Fe1−xPtx (x = 0.746) (Fm-3m), chemically disordered alloy / r²SCAN / average magnitude of the local Pt spin moment (atomic spheres): 0.35 Bohr magnetons / average magnitude of the local Fe spin moment (atomic spheres): 3.41 Bohr magnetons